First-principles data

hydroxylated monoclinic HfO2(-111) surface (2.3 terminal OH/nm², 2.3 bridging OH/nm²), surface Hf atom (bonded to 5 O, and to O of the adsorbate; 1.5 Å below the adsorbate-free surface's top heavy atom) beside intact adsorbed MeCHO, coverage 0.76 per nm²; r²SCAN ΔSCF on r²SCAN+rVV10 geometries (remark: its lab check passed, but had no case like this; a bond of the surface opens; less sure for a transition metal in a compound); XPS chemical shift of Hf 4f7/2 from the substrate component: -0.11 eV; initial-state contribution to the Hf 4f7/2 core-level shift relative to the substrate peak: -0.33 eV; Hf 4f7/2 XPS shift due to final-state effects, measured from the substrate's own peak: 0.22 eV